Calculated properties

a-InGaZnO₄ (low density, 5.24 g/cc), O atom (bonded to 1 In, 1 Ga and 1 Zn at 1.85 to 2.08 Å), quenched, defect-free, sample ID 4; r²SCAN (remark: such values missed their lab check; a learned potential made the glass); ¹⁷O quadrupole coupling constant (C_Q) 5.48 MHz; quadrupole asymmetry parameter η 0.36